clean TiN(100) surface, reaction Mo(CO)6 → Mo(CO)5* + CO* at a full inhibitor layer of acetic acid (bound by AcOH → C2H3O2* + ½ H2; 5.6 per nm²), less one molecule per cell,, 1.78 nm² supercell, gas pressure 10 Pa by transition-state theory on r²SCAN+rVV10 (remark: not checked against measurements; a higher saddle may lie on the way; the product can fall back, so it assumes a further step that takes 1 s; with estimated vibrations) -> log10 of net reaction events per site per second at 150 °C, disregarding competing reactions -10.2, log10 of net reaction events per site per second at 250 °C, disregarding competing reactions -11.3, log10 of net reaction events per site per second at 350 °C, disregarding competing reactions -12.0
amorphous HfO2 with 6.7 OH per nm², reaction Hf(NMe2)4 → HfC8H24N4(H)* (in which the surface's O-H bond parts, with what it took from the surface in brackets; Hf(NMe2)4 = tetrakis(dimethylamido)hafnium) at a full inhibitor layer of butanoic acid (bound by nPrCOOH + OH* → C4H7O2* + H2O; 5.0 per nm²), 1.19 nm² cell, gas at 10 Pa by transition-state theory on ωB97M-V//r²SCAN+rVV10 (remark: not checked against measurements; a higher saddle may lie on the way; a product has no bond to the surface, and might desorb; a surface atom is drawn up, over an unknown barrier; an unconfirmed saddle; one patch of a glass that a learned potential made; the product can fall back, so it assumes a further step that takes 1 s; with estimated vibrations) -> log10 of net reaction events per site per second at 150 °C, disregarding competing reactions -50.4, log10 of net reaction events per site per second at 250 °C, disregarding competing reactions -44.8, log10 of net reaction events per site per second at 350 °C, disregarding competing reactions -40.9
W(110) (clean surface), reaction WF6 → WF5* + F* at a full inhibitor layer of acetic acid (bound by AcOH → C2H3O2* + ½ H2; 7.4 per nm²), less one molecule per cell,, 1.48 nm² supercell, gas pressure 10 Pa by transition-state theory on optB88-vdW//r²SCAN+rVV10 (remark: not checked against measurements; from a constrained structure, not a true saddle; the adsorbed precursor is ionized, so this holds only at about one per cell; the inhibitors move aside, over an unknown barrier; the product can fall back, so it assumes a further step that takes 1 s; with estimated vibrations) -> log10 of net reaction events per site per second at 250 °C, disregarding competing reactions -13.5, log10 of net reaction events per site per second at 400 °C, disregarding competing reactions -13.3, log10 of net reaction events per site per second at 550 °C, disregarding competing reactions -13.1
SiOCH model surface of methylated a-SiO2 (2.8 Si-CH3/nm², 1.4 OH/nm²), reaction C10H23Si* + H2 → C10H24Si + H* at a full inhibitor layer of (dimethylamino)dimethyl(octyl)silane (bound by SiMe2(nOct)(NMe2) + H* → SiC10H23* + C2H7N; 0.7 per nm²), 1.45 nm² supercell, gas pressure 10 Pa by transition-state theory on ωB97M-V//r²SCAN+rVV10 (remark: r2SCAN+rVV10 missed its lab check on layers' densities and losses; crowded by its periodic images; one patch of a glass that a learned potential made; the slab may have a lower form) -> log10 of net reaction events per site per second at 150 °C, disregarding competing reactions -29.3, log10 of net reaction events per site per second at 250 °C, disregarding competing reactions -23.1, log10 of net reaction events per site per second at 350 °C, disregarding competing reactions -18.9, log10 of net reaction events per site per second at 450 °C, disregarding competing reactions -15.9